First-principles data

DFT-HSE06 gives KBa3Hf2TaO10 (P4/mmm) a calculated Eg of 2.2 eV. DFT-r2SCAN gives CsCa3O (P4mm) a volume per atom of 45 Å³ per atom. DFT-HSE06 gives UO2(SO4) (uranyl sulphate) (C2/m) a calculated Eg of 4.7 eV. r2SCAN+rVV10 predicts that Si24O47 (P2) has a bulk modulus K of 27 GPa. DFT-r2SCAN gives KCa2La2Fe2TiSbO12 (P-1) an elastic modulus of 120 GPa. a search for hops corrected in HSE06 (with a learned potential, which alone relaxed some or all structures) gives NaDyTi2O6 (Pmn2_1) (ion: H, by: interstitial, directions: 3) a HSE06 3D percolation barrier for interstitial H migration of 0.71 eV. DFT-PBEsol gives Na2PtCuAl4Ge2 (I4/mmm) a bulk modulus K of 56 GPa. DFT-r2SCAN predicts that Cu5FeS4 (R3m) has a magnetic moment per atom of 0.0 μB/atom. DFT-r2SCAN gives the ordered ZrIn0.25Ga2.75(111) surface (I4/mmm) a r2SCAN energy change on adsorption of CH4 without dissociation of -0.13 eV. DFT-r2SCAN gives Hf2Nb2C3As2 (R-3m) a magnetic moment per atom of 0.0 μB/atom. DFT-r2SCAN gives Sc3Co7Ni5 (Fm-3m) a density ρ of 7.34 g/cm3, a signed distance to the hull of all other phases (positive above) of 79 meV/atom, a crystal binding energy relative to isolated atoms of 4.76 eV per atom and a density of states at the Fermi energy of 0.93 per eV per atom. DFT-r2SCAN gives Th5Pt2In4 (Pbam) a rigidity modulus of 33 GPa and an elastic modulus of 89 GPa. DFT-r2SCAN gives Lu5GaTe4 (I4/m) a rigidity modulus of 38 GPa and an elastic modulus of 95 GPa. r2SCAN+rVV10 predicts that SnGe8 (P-3) has a bulk modulus K of 69 GPa. DFT-r2SCAN predicts that SrHfN2 (P63/mmc) has a density ρ of 8.62 g/cm3 and a crystal binding energy relative to isolated atoms of 6.04 eV per atom. DFT-r2SCAN predicts that Ir13Al12Si16 (Pm-3m) has a rigidity modulus of 66 GPa and an elastic modulus of 177 GPa. DFT-r2SCAN gives the (010) surface of TaMoBC (Cmcm) a r2SCAN energy change on adsorption of H2O without dissociation of -0.84 eV. DFT-r2SCAN gives NbMn2Co4Sn4 (P4/mmm) a magnetic moment per atom of 0.0 μB/atom. r2SCAN+U gives SrLa15Ni8O24F16 (P1) a density ρ of 6.46 g/cm3 and a signed distance to the hull of all other phases (positive above) of 114 meV/atom. DFT-PBEsol gives HfZr2Ge (P42/n) a density ρ of 8.94 g/cm3, a signed distance to the hull of all other phases (positive above) of 44 meV/atom and a density of states at the Fermi energy of 0.98 per eV per atom. r2SCAN+U gives Cs3Ce(PO4)2 (P-3m1) a density ρ of 4.63 g/cm3 and a signed distance to the hull of all other phases (positive above) of -23 meV/atom. r2SCAN+rVV10 gives Ba2Pd (P-3m1) a volume per atom of 45 Å³ per atom. DFT-r2SCAN predicts that AlGe3V8O16 (P-4m2) has a rigidity modulus of 83 GPa and an elastic modulus of 218 GPa. DFT-r2SCAN gives tetragonal triiron boride (I-4) a crystal elongation from the Wulff construction of 1.05, a flatness of the equilibrium crystal habit of 1, a Wulff area ratio A_{hkl}/A_total for the dominant form of 24 %, a ⟨γ⟩_Wulff of 2.57 J/m2, a formation energy of a 5 nm nanoparticle of 0.051 eV per atom and a particle sphericity from the Wulff construction of 0.97. In the lab, Zn2TiO4 (cubic inverse spinel, Fd-3m) shows an optical gap of 3.56 eV (direct Tauc plot, phase assigned within multiphase powder, diffuse reflectance Tauc plot). In the lab, Zn2TiO4 (spinel, Fd-3m) shows a density of 5.32 g/cm³ (X-ray density). DFT-HSE06 predicts that Zn2TiO4 (dizinc titanate) (R-3) has a calculated direct band gap of 5.07 eV, a density ρ of 4.14 g/cm3 and a signed distance to the hull of all other phases (positive above) of 14 meV/atom. DFT-r2SCAN predicts that the (10-12) surface of BaSr2Mg2Cu2P4 (P-3m1) has a surface energy of 0.7 J/m2. DFT-r2SCAN gives Pt5AgSn2 (P4/mmm) a calculated Eg of 0.0 eV. DFT-r2SCAN predicts that ThSnGe (Cmcm) has a volume per atom of 26 Å³ per atom. G0W0@r2SCAN, with the vacuum from r2SCAN gives the Cs3BSe3(01-12) surface (R-3c) an ionisation potential of the most stable crystal face from one-shot GW of 5.24 eV and an electron affinity χ at the G_0W_0 level of 1.33 eV. HSE06+D3 predicts that Zn3Ga8O3N8HF (Pmn2_1) has a magnetic moment per atom of 0.0 μB/atom. r2SCAN+rVV10 predicts that Mg4SnAs4 (Pnma) has a volume per atom of 24 Å³ per atom. DFT-r2SCAN gives the BaIrIn4(012) surface (Pmma) a work function φ of 3.6 eV.